Calculations on a surface Ru atom (bonded to 9 Ru, and to C and Al of the adsorbate; 0.1 Å above the adsorbate-free surface's top heavy atom; one of 2 alike) beside the adsorbed product of the step AlMe3 → AlMe2* + Me* on clean Ru(0001) (at a coverage of 0.99/nm²) with RPBE ΔSCF on r2SCAN+rVV10 geometries (remark: its lab check passed, but had no case like this; the product may have lower forms) yield a binding energy of the Ru 3d5/2 photoemission line (zero at the Fermi level, calibrated using one measured line) of 279.74 eV and a Ru 3d5/2 BE shift from the substrate signal of -0.25 eV.

With RPBE ΔSCF on r2SCAN+rVV10 geometries, we obtain for a surface Ru atom (bonded to 6 Al and 4 Ru, and to N of the adsorbate; 0.2 Å above the adsorbate-free surface's top heavy atom) beside reacted Co(CO)3(NO) (split into C2CoNO3 (on Al and Ru) and CO (on Ru)) on clean RuAl(110) surface (at a coverage of 1.00/nm²) (remark: its lab check passed, but had no case like this; its calibration, in a metal, may not carry over; other products may be lower) a binding energy of the Ru 3d5/2 photoemission line (zero at the Fermi level, calibrated using one measured line) of 279.33 eV.